Simulation summary

Compound; Symmetry; Functional; Mean distance between the platinum site and the 13 closest atoms [Å]
Ru6PtNiSi4; Pm; DFT-PBE; 2.726